Calculated properties

Crystal  Symmetry  System  Functional  Remark  Result
HfZrN2IBr  P21/m  -  DFT-r2SCAN  -  density 5.83 g/cm³; energy above competing phases 5 meV/atom; cohesive energy 5.81 eV/atom
monoclinic K2TiGeSi2O9  P21/m  -  r²SCAN+U  -  volume 13.6 Å³ per atom
triclinic CuHf3V8O24  P-1  -  DFT-HSE06  -  largest atomic moment 0.73 μB; magnetisation 0.00 T; lead of parallel spins over the best other order -14 meV per magnetic atom
orthorhombic Cu4Se5S(101) surface  Pmmn  -  DFT-r2SCAN  -  surface energy 0.34 J/m²
monoclinic Ca7Mn16BeAs16  Pm  -  DFT-HSE06  -  theoretical band gap 0.68 eV
hexagonal Lu2ReSi3(10-10) surface  P63/mmc  -  DFT-r2SCAN  -  work function 3.12 eV
orthorhombic ScCoSi  Pnma  -  DFT-r2SCAN  -  density 4.92 g/cm³; energy above competing phases 46 meV/atom; cohesive energy 5.21 eV/atom; states at Fermi level 0.51 per eV per atom
Sc2TeSe2  C2  -  DFT-r2SCAN  -  electronic permittivity by r2SCAN 9.93
tetragonal Li4RhH4(101) surface  I4/m  -  DFT-r2SCAN  -  work function 2.56 eV
orthorhombic HfNb3In10  Amm2  slab: large  DFT-r2SCAN  +1.05 eV on another face  adsorption energy of H less that of N by r2SCAN 0.72 eV
rhombohedral Sr3(AsO4)2  R-3m  -  DFT-HSE06  -  theoretical band gap 6.23 eV
tetragonal Hf2O2SeS  P4mm  -  r²SCAN+rVV10  -  bulk modulus 172 GPa
orthorhombic Ni3P2  Cmcm  -  DFT-r2SCAN  -  volume 12.4 Å³ per atom
triclinic Mo4O7  P-1  -  DFT-r2SCAN  -  density 6.95 g/cm³; energy above competing phases 0 meV/atom; cohesive energy 5.87 eV/atom; states at Fermi level 0.04 per eV per atom
MgZn2-type HfAl2(11-23) surface  -  -  DFT-r2SCAN  -  surface energy 1.92 J/m²
tetragonal Hf2CuGe3Te  P4/nmm  -  r²SCAN+rVV10  -  net moment 0.00 μB per atom